Simulation summary

Mn (P63/mmc), (0001) surface, 9.9 Å film / vdW-DF2 / work function 4.91 eV [expt.: Mn (bcc): work function = 4.1 eV]
monoclinic Sr<sub>2</sub>AlGeBi (P2<sub>1</sub>/m) / r2SCAN / density 4.916 g/cm³ / mean distance to the nearest neighbour 2.908 Å / lattice constant a 8.948 Å / lattice constant b 4.427 Å / lattice constant c 9.217 Å / β of the conventional cell 116.5 °